Crystal, Case, Functional, Remark, Initial-state part of the Al 2p3/2 shift (relative to Al bonded to 2 C and Cl in gaseous AlMe2Cl) [eV]
(0001)-oriented hexagonal La2O3 with a hydroxylated surface carrying 10.0 OH sites per nm², "Al atom (in AlCl; bonded to Cl, and to 3 O of the surface) of the adsorbed product of the step O-H* + O-AlMeCl* → (O)2AlCl* + CH4 (earlier: AlMe2Cl monomer binds at O-H and loses Me as CH4), surface coverage 0.83 nm⁻²", r2SCAN ΔSCF on r2SCAN+rVV10 geometries, "not checked against measurements; one of several forms of this termination; the surface is metastable, as it has a lower form; the product may have lower forms", -2.50